Calculated properties

r²SCAN run on InAlPAs [P3m1], constrained to the InAlPSb lattice finished: mean distance to the nearest neighbour = 2.580 Å, mean distance from the As site to its 4 nearest neighbours = 2.634 Å
r²SCAN run on Ba₃Si₄ [Immm], constrained to the Ba₃Ge₄ lattice finished: mean distance to the nearest neighbour = 2.901 Å, mean distance from the Si site to its first shell of neighbours = 2.486 Å
r²SCAN run on NiCuAl₄ [P3m1], (101̄0) in-plane biaxial strain of -3%, no out-of-plane cell relaxation finished: mean distance to the nearest neighbour = 2.488 Å, shortest distance from Ni to its first shell of neighbours = 2.403 Å, longest distance from Ni to its first shell of neighbours = 2.754 Å
r²SCAN+rVV10 run on SnGe₃Se₃Te [Pm], (001) in-plane biaxial strain of +2.4%, no out-of-plane cell relaxation finished: mean distance to the nearest neighbour = 2.621 Å, shortest distance from Sn to its first shell of neighbours = 2.762 Å, longest distance from Sn to its first shell of neighbours = 2.919 Å